DFT results

formula; symmetry; system; theory; remark; total magnetic moment per atom [μB/atom]
chromium molybdenum telluride Cr2MoTe6; C2/m; -; r2SCAN+rVV10; doubtful; 0.43
Ni2GeO4; Fd-3m; +3% uniaxial strain along [110]; SCAN; -; 0.57
Rh4NiPt5; P3m1; -; HSE06; -; 0.99
intermetallic MnFeCo3Pd3; P4mm; on the lattice of MnFeCo3Ni3; PBEsol; -; 1.02
intermetallic Pd3Co3Pt2Ni2; P4mm; on the lattice of Fe3Co3Pt2Ni2; r²SCAN; -; 0.93
Mn4Co3Fe; P4/mmm; -; LDA; -; 1.82
MoReS4; P-6m2; -; rMS-RPBEl; -; 0.08
TiPt3Se6Te2; P3m1; -; SCAN+rVV10; -; 0.01